First-principles data

r²SCAN run on Sc2ZrRhC4 (space group Immm, no. 71), without spin polarization finished: ΔEf = -0.6 eV atom⁻¹
r2SCAN+U run on MnV2O6 (space group C2/m, no. 12) finished: ΔEf = -2.3 eV atom⁻¹
r2SCAN+U run on Sr2ZnMoO6 (space group P21/c) finished: ΔEf = -2.6 eV atom⁻¹
r2SCAN+rVV10 run on LiAgS (space group Fddd, no. 70) finished: ΔEf = -0.8 eV atom⁻¹